ωB97X-D3(BJ) predicts that gaseous POF3⁻ (doublet, anion of: phosphoryl fluoride) has a largest ∠F–P–O of 111 deg.